ωB97M-V//ωB97X-D3(BJ) gives the vapor-phase conversion of RhCl(CO)2 into RhH(OH)Cl(CO)2 via H2O oxidative addition a transmission coefficient κ (Eckart tunneling, highest TS, 100 °C) of 2.1, a transmission coefficient κ (Eckart tunneling, highest TS, 200 °C) of 1.6, a transmission coefficient κ (Eckart tunneling, highest TS, 300 °C) of 1.3 and a transmission coefficient κ (Eckart tunneling, highest TS, 400 °C) of 1.2. r²SCAN predicts that interstitial C diffusion in TiSi2 (titanium silicide) [Fddd] (with a the shortest axis and c the longest, at the highest saddle for diffusion along [100], C next to 3 Si and 2 Ti) (remark: rough, from a coarse k-mesh) has a relaxation volume ΔV_rel of 7.0 Å3. PBEsol predicts that GaN:Sc (41.7 cat%), layered hexagonal structure with the layers fixed flat (clamped to the wurtzite phase's (0001) plane at 0% biaxial strain, one quasi-random Ga28Sc20N48 cell) (remark: not checked against measurements) has a ΔE relative to the wurtzite film of 240.2 meV per formula unit. RPBE on rescaled PBEsol geometries predicts that the B step (close-packed, with a triangular microfacet) on the (111) surface of CoSi2 (fluorite structure, unreconstructed, terrace ending in a whole Si-Co-Si layer, one layer high, from the vicinal (110) surface with terraces 4.3 Å wide, second lowest-energy edge termination in PBEsol at midway chemical potentials, whose least coordinated atom is Si with 3 neighbours, with 1 more Si atom per period than the crystal and its terraces would have) (remark: such dipoles came out smaller than the few measured ones) has a dipole moment per step-edge period μ_step (positive for a work function decrease) of 0.092 D. HSE06 gives a substitutional Mn impurity at the Ga site (Mn_Ga) in InGaZnO4 (indium gallium zinc oxide) [P2/m] (Ga and Zn ordered in rows, charge +1, spin 3/2, about Cs symmetry, nucleus: O with 1 Mn at 1.78 Å and 2 Zn at 2.04 Å, 1.78 Å from the atom with the most spin) an isotropic ¹⁷O HFCC of -2.23 MHz, a ¹⁷O dipolar hyperfine coupling T (A∥ = a_iso + 2T) of 9.12 MHz, an e²qQ/h for ¹⁷O of -7.16 MHz, an asymmetry of the EFG tensor of 0.54, an atomic spin population (Voronoi partitioning) of -0.018 electrons and a p-projected spin magnetization within the atom's PAW sphere of -0.031 electrons. DD-PBE0 on HSE06 geometries gives O on N's site next to a vacancy of N in β-Si3N4 [P63/m] (charge +1, spin 1/2, on the N site with 3 Si at a mean 1.73 Å and the N site with 3 Si at a mean 1.74 Å, about Cs symmetry, nucleus: N with 3 Si at 1.71 to 1.73 Å, 2.79 Å from the atom with the most spin) (remark: this charge is never the stable one) a ¹⁴N isotropic hyperfine coupling constant of 27.7 MHz, a nitrogen-14 anisotropic hyperfine parameter (A∥ − a)/2 of 6.77 MHz, a C_Q(¹⁴N) of -1.69 MHz and an atomic spin population (Voronoi partitioning) of 0.125 electrons. ωB97M-V/SMD//B3LYP-D4 predicts that the first transition state in the aqueous cleavage of the Si-O bond of Si(OH)3-OH by HF (2 further explicit waters, etchant at 1 mol/L, associative path; at this point: Si-F forms and 2 H transfers) has a Wiberg index of the scissile Si–O bond to the leaving group of 0.67, a charge of the central Si in Knizia's intrinsic atomic orbital scheme of 1.92 e, an IAO partial charge of the leaving oxygen atom of -0.89 e and a Wiberg bond index of the forming Si–F bond of 0.24. HSE06 on r²SCAN+rVV10 geometries predicts that tetragonal (P42/nmc) HfO2 with C on 3.12% of the cation sites (stress-free, one quasi-random Hf31CO64 cell) (remark: not checked against measurements; the tetragonal cell is distorted, and is tetragonal only on average) has a HOMO offset relative to the polar orthorhombic Pca2_1 phase, with levels aligned at the anions of -0.20 eV and a conduction-band offset relative to the polar Pca21 phase (anion-aligned) of 0.36 eV. TASK on r²SCAN geometries gives β-Ga2O3 (C2/m) with Zr on 2.5% of the Ga sites (9.5×10²⁰ cm⁻³) (periodic array of neutral dopants, site beside 6 O, at the undoped r2SCAN lattice, no spin-orbit coupling) (remark: not checked against measurements) a host-core-aligned shift of the valence band maximum (VBM) with doping of -0.041 eV, a valence-band-edge spectral weight after doping of 96 %, a Zr contribution to the valence band maximum of 0.0 %, a ΔE_CBM (doped minus undoped, host cores aligned) of 0.015 eV, a retained spectral weight at the conduction band minimum (CBM) of 97 % and a Zr character at the bottom of the conduction band of 0.5 %. HSE06 gives interstitial W in rutile TiO2 [P42/mnm] (with the pure elements as reservoirs) (remark: a lower state may be missing; the guest may have taken a host atom's site; an unsure finite-size correction; a hybrid suits this metal reservoir poorly; not checked against measurements) a ΔH_f (E_F = E_VBM + E_g/2) of -5.17 eV, a most stable charge state with the Fermi level at midgap of 6 e and a defect formation energy of the +6 charge state for E_F at the valence band edge of -15.39 eV. RPBE//r²SCAN+rVV10 gives the reaction Zr* + TiCl4(g) → [1 Ti in Zr's place]* + ZrCl4(g) at a top Zr atom (originally bonded to 6 O) on bare monoclinic ZrO2(-111) (1.33 nm² cell) (remark: not checked against measurements) a reaction energy of the conversion of 0.39 eV. DD-PBE0 on HSE06 geometries gives a pair made of a C vacancy and a substitutional P impurity at the Si site (V_C–P_Si) in 4H-SiC [P6_3mc] (4H polytype, charge +2, spin 1/2, on the quasi-cubic site of C and the quasi-cubic site of Si, about C3v symmetry, nucleus: Si with 4 C at 1.88 to 1.89 Å, 4.43 Å from the atom with the most spin, mean of 3 alike) an atomic spin population (Voronoi partitioning) of 0.002 electrons. rev-vdW-DF2//r²SCAN+rVV10 predicts that AlCl3 on AlN(0001) with 75% of top Al sites capped by OH and 25% by H2O (coverage 1.00 per nm², intact) (remark: not checked against measurements; the slab has an unscreened polarization field; counts from the monomer, though the vapour can be largely dimers; the surface is metastable, as it has a lower form; a bond of the surface opens) has an E_ad (negative values indicate attraction to the surface) of -2.59 eV. RPBE on r²SCAN geometries gives vacancy-mediated Ag diffusion in Nb2N (niobium nitride) [P-31m] (on Nb's site, paired with a vacancy of Nb) (remark: not checked against measurements; activation energies built on it missed their lab check) an in-plane migration barrier, (001) plane of 3.21 eV, an upper bound on the barrier to 3D long-range migration, E_m of 3.56 eV and a peak energy of the highest impurity–vacancy exchange step, measured from the most strongly bound impurity–vacancy pair of 0.79 eV. ωB97M-V/C-PCM//B3LYP-D4 predicts that cleavage of the Si–O bond in Si(CH3)(OH)2-OH, a molecular model of low-k organosilicate glass, by aqueous HF + H3O⁺ (3 further explicit waters, etchant at 1 mol/L, its parts already together, associative path) (remark: this method missed its lab check) has a Gibbs free energy barrier at 25 °C (largest rise from the reactants or any preceding minimum) of 68.6 kJ/mol and a log10 of the Eyring rate constant per bond (s⁻¹) at 25 °C and 1 M preassociated etchant of 0.8. HSE06 predicts that interstitial Al (Al_i) in ζ-Nb2O5 (remark: a lower state may be missing; this method missed its lab check on levels) has a zero-phonon line energy E_ZPL for capture of a hole by the defect with charge +2 of 3.62 eV, an E_rel (h⁺ capture at q = +2) of 0.96 eV, a mean phonon energy ħω for hole capture at q = +2 of 87 meV, a lower bound on the Huang–Rhys factor S for hole capture in charge state +2 of 11.1, a classical hole capture barrier from the configuration coordinate diagram (initial charge +2) of 1.84 eV and a peak photon energy emitted if hole capture by the +2 charge state is radiative of 2.66 eV.